Computed values

| formula | system | method | remark | result |
|---|---|---|---|---|
| wet-etch step in which H3PO4 in water breaks the Si-O bond of the SiO2 cluster model Si(OSiH3)F2-OSiH3 | with 2 extra explicit water molecules and 1 M etchant, via an associative route | r2SCAN-D4/SMD//B3LYP-D4 | this method missed its lab check; the change with temperature is unreliable | log₁₀(k_TST/s⁻¹) per bond (80 °C, [etchant] = 1 M) 2.3; log₁₀(k_TST/s⁻¹) per bond (160 °C, [etchant] = 1 M) 2.5 |
| Si-Si bond oxidation by H2O2 in water (silicon cluster model Si(SiH3)2(OH)-SiH3) | 4 additional explicit water molecules, 1 M etchant, stepwise oxidation | PBE0-D3(BJ)/SMD//B3LYP-D4 | this method missed its lab check; the change with temperature is unreliable | log₁₀(k_TST/s⁻¹) per bond (80 °C, [etchant] = 1 M) -0.8 |